DFT results

SG4 run on α-WB (I4_1/amd), (100) slab, slab thickness = 7.8 Å (remark: doubtful: it includes the strain energy of another functional's geometry) finished: surface energy γ = 4.1 J m⁻²
DFT-r2SCAN run on intermetallic CrFe4Ir4 (I4/mmm) (remark: doubtful) finished: transverse acoustic velocity vT in polycrystalline form = 2.522 km s⁻¹, θD from elastic constants = 354.4 K
DFT-PBEsol run on intermetallic La4Ir2Rh (C2/m) finished: B0 = 64 GPa
SG4 run on intermetallic Rh5AgIn4 (P4/mmm), (101) slab, slab thickness = 12.5 Å finished: density of states within about 0.2 eV of the Fermi energy = 0.574 states/eV per atom